Crystal	System	Method	Remark	Core-level O 1s binding-energy shift (relative to its element's mean in the defect-free film) [eV]
non-crystalline InGaZnO4	O atom (neighbours Ga at 1.88 Å (which has 4 O), Zn at 1.99 Å (4 O), Zn at 2.11 Å (4 O), In at 2.26 Å (5 O); 1.75 Å from the defect) at an O vacancy (charge +2; the missing O was bonded to 1 In and 2 Zn; nearest metals In at 2.2 Å, Zn at 2.4 Å, Zn at 2.5 Å, Ga at 2.7 Å and Ga at 2.8 Å)	HSE06 ΔSCF on r²SCAN geometries	not checked against measurements; a learned potential made the glass; without the cell's charged background, about 0.2 eV higher per unit of positive charge	0.81